clean Ru(0001) surface, tetrakis(dimethylamido)hafnium adsorbed on a full inhibitor layer of thiophene (bound by thiophene → C4H4S*; 2.5 per nm²), less one molecule per cell,, lateral cell area: 1.57 nm² by r²SCAN+rVV10 → shortest N–Ru distance between the molecule and the surface (N in the molecule, Ru in the surface) 2.33 Å, shortest Hf–S distance between the molecule and an inhibitor (Hf in the molecule, S in the inhibitor) 2.66 Å, elevation of the precursor's Hf above the highest non-hydrogen atom of the undisturbed layer 1.8 Å, total Bader charge of the adsorbed molecule 0.12 e